Computed values

Ho₂Ba₃P₄S₁₆ in Pbcn, orthorhombic; HSE06+D3; ΔHf: -1.40 eV atom⁻¹